DFT results

Calculations on LiFe6In3Sb3 in P-6m2 with GGA-PBEsol yield a net magnetization of 0.88 μB/atom.

Calculations on a sheet of Se1 Te1 V1 (on the lattice of NbTeSe) with DFT-LDA yield a net magnetization of 0.24 μB/atom.